CdMgTe<sub>5</sub>Zn<sub>3</sub>(010) slab [Imm2], 8.8 Å film; r²SCAN; surface formation energy: 0.31 J/m2
Hf<sub>4</sub>N<sub>4</sub>Sc(001) slab [I4/m], 9.0 Å film; HSE (remark: doubtful: it includes the strain energy of another functional's geometry); surface formation energy: 1.61 J/m2
hafnium disulfide (HfS<sub>2</sub>) [Fd-3m], (001) surface, 10.2 Å film; HSE; surface formation energy: 0.56 J/m2
AsGa<sub>2</sub>InSb<sub>2</sub>(100) slab [Imm2], 8.6 Å film; HSE; surface formation energy: 0.51 J/m2
zirconium monogermanide (ZrGe) [Pnma], (001) surface, 10.7 Å film; r2SCAN+SOC (remark: doubtful: it includes the strain energy of another functional's geometry); surface formation energy: 1.39 J/m2
B2PSb [R3m], (11-20) surface, 3.5 Å film; LAK (remark: doubtful: it includes the strain energy of another functional's geometry); surface formation energy: 0.75 J/m2
silver(III) oxide (Ag<sub>2</sub>O<sub>3</sub>) [Fdd2], (110) surface, 4.0 Å film; DFT-LDA (remark: doubtful: it includes the strain energy of another functional's geometry); surface formation energy: 1.73 J/m2
Ag2Cu3Al8 [Cmmm], (110) surface, 13.7 Å film; MACE-MPA-0 (machine-learned potential); surface formation energy: 0.85 J/m2